First-principles data

Ag3In3Ni4 in P-3m1, neutral interstitial carbon, 30-atom cell, μi = μi(pure element) by HSE06 hybrid DFT (remark: doubtful: it includes the strain energy of another functional's geometry) => E_form 0.5 eV
Al5CdGa5O16 in Cm by PBEsol+D3(BJ) (remark: doubtful: it includes the strain energy of another functional's geometry) => formation enthalpy -2.5 eV atom⁻¹
thallium hexachloroplatinate (Tl2PtCl6) in Fm-3m, (111) slab, thickness t = 11.2 Å by GGA-PBEsol => conduction band minimum below the vacuum level 5.1 eV
C2TaV in P3, niobium incorporated on the tantalum sublattice (site 3 of 3), substitution level 1/9 by HSE06 hybrid DFT (remark: doubtful: it includes the strain energy of another functional's geometry) => ΔE_sub 0.1 eV
Ge4Ru2Y3 in C2/m by GGA-PBEsol => N(E) within ~0.2 eV of EF 0.479 states/eV per atom, polycrystalline shear modulus in the Voigt-Reuss-Hill approximation 57.78 GPa, Young's modulus (Voigt–Reuss–Hill average) 147.9 GPa, Poisson's ratio (Voigt–Reuss–Hill average) 0.280, polycrystalline longitudinal elastic wave velocity vl 5.094 km s⁻¹, polycrystalline transverse sound velocity 2.817 km s⁻¹
CoRu2 in P-3m1 by DFT-LDA => formation enthalpy 0.2 eV atom⁻¹
NbSe2Br2 in C2/m, P substituting for Se (site 1 of 2), 1 in 20 by r2SCAN+D3(BJ) => ΔE_sub 0.7 eV
TiCoAl2 in R3m, (11-20) surface, 5.7 Å film by r2SCAN meta-GGA => average distance from each atom to its closest neighbor 2.391 Å, slab thickness between the outermost nuclei 4.440 Å, shortest interatomic contact 2.216 Å
Br3ClGeRb2 in Immm by rSCAN (remark: doubtful: it includes the strain energy of another functional's geometry) => formation enthalpy -1.5 eV atom⁻¹
AsBePSn in Cc, neutral arsenic monovacancy, 32-atom cell, μi = μi(pure element) by r2SCAN+SOC (remark: doubtful: it includes the strain energy of another functional's geometry) => E_form 2.1 eV
AgAsCaO4 in I-4 by GGA-PBEsol => lattice parameter a 5.569 Å, lattice parameter c 7.940 Å, mass per unit volume 3.869 g/cm3, average distance from each atom to its closest neighbor 1.879 Å, shortest interatomic contact 1.715 Å
MgZn4S3Te2 in R3m, (11-20) surface, 6.0 Å film by HSE03 => computed band-gap energy 2.9 eV